Compound; Space group; System; Theory; Longitudinal modulus used as AMSET input [GPa]
orthorhombic antimony selenide; Pnma; temperature: 600, bands: hse06, carriers: electrons, doping: 19; strained cells' stresses (r²SCAN+rVV10); 45